crystal; space group; method; energy of formation [eV/atom]
Ti4CuAl3; No. 156; DFT (PBEsol); -0.10
ZrAu4; No. 87; DFT (PBEsol); -0.47
BaCaNi2Ru2Ge4; C222; MACE-MPA-0 (machine-learned potential); -0.46
TiPdCuIn; No. 216; LAK; -0.32